Calculated properties

Calculations on Cs2 Se3 U1 (C2/m) with r2SCAN+rVV10 yield a density of states effective mass for electrons of 12 m_0, a CB effective density of states at 300 K of 1e+21 per cm³, an energy separation to the next conduction band of the same spin of 0.04 eV, a hole effective mass of 10 m_0, a mdh* of 9.2 m_0 and a Nv at 300 K of 7e+20 per cm³.